Formula & Symmetry & Case & Functional & Remark & Result \\
\hline
bare (110) surface of RuAl & - & ordered monolayer of C6H6O (R-OH → RO* + ½ H2, R = phenyl), molecular coverage 3.99 nm⁻², 2 per periodic cell & optB88-vdW on rev-vdW-DF2 geometries & not checked against measurements; r2SCAN+rVV10's magnetism here may be an artefact; noisy by about 0.05 eV & work function of the surface without the monolayer 4.92 eV \\
calcium difluoride & Fm$\bar{3}$m & V$_\text{Ca}$-mediated Li$_\text{Ca}$ diffusion, path: the lowest for long-range travel, charge -3 & DFT (PBEsol) & the pair may not be bound; not checked against measurements & migration energy 1.63 eV; activation volume for migration (positive when the barrier increases with pressure) 8.1 Å³; dE_m/dε for in-plane biaxial strain, (001) plane (ε > 0 in tension, min. over orientations) -149 meV/%; rate of change of the diffusion barrier with equibiaxial tensile strain in the (001) plane, highest value over orientations 38 meV/%; minimum strain derivative of the migration barrier over orientations, uniaxial stress along [110] (tensile strain positive) -61 meV/%; max. dE_m/dε over orientations (uniaxial stress ∥ [110], tensile ε > 0) 55 meV/% \\
amorphous In-Ga-Zn-O (In:Ga:Zn = 1:4:1) & - & Zn atom (bonded to 4 O at 1.97 to 2.11 Å), pristine structure from quench run 8 & r2SCAN with semicore states & such values missed their lab check; a learned potential made the glass & ⁶⁷Zn quadrupole coupling constant (C_Q) -23.0 MHz \\
non-crystalline CaMgSi$_{2}$O$_{6}$ & - & reaction Ca-O + NH3 → Ca-NH2 + H-O of one molecule with one Ca-O bond, at one 2.31 Å bond picked for a low transition state and for a low product, with the attacked Ca bonded to 6 O, and the leaving O to 1 Si and 2 Ca at angles of 108° and 132° to the bond, in the product & r2SCAN+rVV10 & a learned potential made the glass; other bonds change too; the attacked bond doesn't fully break & q$_{Bader}$(attacked Ca) 1.63 e; Bader effective charge of the departing O atom -1.53 e; net atomic charge of the molecule's N from Bader analysis -1.46 e; QTAIM charge of the transferred H atom 0.66 e \\
amorphous In-Zn-O with In:Zn = 5:1 & - & O atom (bonded to 2 In and 2 Zn; 2.60 Å from the defect) at interstitial H (charge -1; as H on metal; nearest metals Zn at 1.7 Å, In at 2.0 Å, Zn at 2.5 Å, Zn at 3.2 Å and In at 3.3 Å) & LAK on r2SCAN geometries & such values missed their lab check; a learned potential made the glass; usually not the lowest form at this charge & oxygen-17 quadrupolar coupling C_Q -1.38 MHz \\
amorphous InGaZnO$_{4}$ with 6.9 OH/nm² & - & band of the bend of OH bonded to two Zn (the higher in wavenumber of 2 such; one mode per cell) at the reacting site after the step O-H* + SiH3(NiPr2) → O-SiH3* + HNiPr2, in-plane cell area of 1.2 nm² & r2SCAN+rVV10 & such values missed their lab check in r2SCAN+rVV10; one small patch, and a learned potential made the glass; the product may have lower forms & vibrational frequency in the harmonic approximation 840 cm⁻¹; harmonic wavenumber with deuterium substituted for hydrogen 622 cm⁻¹ \\
the reaction SiH3N(CH3)2* → SiH2N(CH3)2* + H* on Co/Si-terminated CoSi(100) precovered with 0.6 iPr-dad per nm² & - & 1.56 nm² cell, iPr-dad: 1,4-diisopropyl-1,4-diazabutadiene & optB88-vdW//rev-vdW-DF2 & the same calculation in rev-vdW-DF2 missed its lab check on clean surfaces' barriers; the top lies below the separated reactants or products & transition-state energy referenced to the vapor-phase reactant -2.01 eV \\
amorphous In-Ga oxide (In:Ga = 1:5) & - & O atom (bonded to 3 Ga at 1.86 to 1.95 Å) (the lower in coupling of 2 such), defect-free, quenched sample 7 & LAK on r2SCAN geometries & such values missed their lab check; a learned potential made the glass & oxygen-17 quadrupolar coupling C_Q 4.73 MHz \\
Nb4N3 & I4/mmm & V migration by the interstitial mechanism & optB86b-vdW on r2SCAN geometries & not checked against measurements & 3D migration barrier 2.67 eV; solution energy at the highest saddle point, relative to bulk V 7.61 eV \\
reaction Rh(MeCp)(chd)* → Rh(cyclo[C(CH2)CHCHCHCH])(chd)* + H* on Rh(111) precovered with 5.7 NH per nm² & - & 1.57 nm² cell, chd: 1,3-cyclohexadiene & harmonic transition-state theory on rev-vdW-DF2 & this method missed its lab check on clean surfaces' barriers; the barrier may be far too high, as the path may not begin at the reactant's lowest pose; any barrier to entering the layer is left out; may be too fast, as any rise to the separated fragments isn't counted & log10 of the reactive sticking probability at 300 °C, assuming no blocking by the layer -5.9 \\
wurtzite AlN with Mg on 6.25% of the cation sites and Mo on 2.08% of the cation sites & - & stress-free, one quasi-random Al44Mg3MoN48 cell, lowest unconstrained path found for polarization reversal in 48 formula units & HSE06 on r2SCAN+rVV10 geometries & not checked against measurements & energy barrier for polarization reversal 73.1 meV per formula unit \\
excess carbon atom in a-W$_{36}$Si$_{14}$N$_{50}$ & - & single model, transition state limiting the easiest long-range path, neighbours N (1.29 Å), W (2.18 Å), W (2.28 Å), ZPE not included & RPBE on rescaled r2SCAN geometries & not checked against measurements; the glass itself settled at a saddle, which makes this unsure; for H in metallic glasses such barriers are mostly above the measured ones; a learned potential made the glass & E$_{a}$,perm per atom (diamond reference) 2.86 eV \\
CH$_{3}$CH(CH$_{3}$)OH* → CH$_{3}$C(CH$_{3}$)OH* + H* on Mo(110) already carrying 1.7 × 10¹⁴ C$_{6}$H$_{6}$/cm² & - & in-plane cell area 1.75 nm² & r2SCAN+rVV10//rev-vdW-DF2 & the same calculation in rev-vdW-DF2 missed its lab check on clean surfaces' barriers & reaction barrier measured from the adsorbed reactant 1.00 eV \\
α-aluminum(III) oxide & - & Ag substitutional on Al (Ag$_\text{Al}$), charge 0, spin 1, about C3 symmetry, nucleus: Al with 6 O at 1.82 to 1.99 Å, 3.25 Å from the atom with the most spin, mean of 3 alike & HSE06 hybrid DFT & the sign means little, as η is near 1 & ²⁷Al quadrupolar coupling constant -3.00 MHz; nuclear quadrupole coupling asymmetry η 0.94 \\
BF3 adsorbed on hydroxylated bixbyite In2O3(111), with 3.4 bridging OH per nm² & - & coverage 0.56 per nm², intact & r2SCAN+rVV10 & - & E$_{def}$,surf 0.47 eV; E$_{def}$(adsorbate) 2.17 eV; adsorbate-slab interaction energy, excluding deformation energies -4.87 eV; adsorption energy contribution from nonlocal vdW correlation -0.25 eV; ZPE change on adsorption 0.02 eV; highest harmonic wavenumber of the adsorbate 1164 cm⁻¹ \\
O/Au(111) with 1.1 O atoms nm⁻² adsorbed on the originally clean surface & - & reaction H2O(g) → O(surface) + H2(g), surface area of 0.87 nm² per cell & rev-vdW-DF2//r2SCAN+rVV10 & r2SCAN+rVV10 missed its lab check & average ΔE of reaction over the coverage range from zero to the present coverage 2.29 eV \\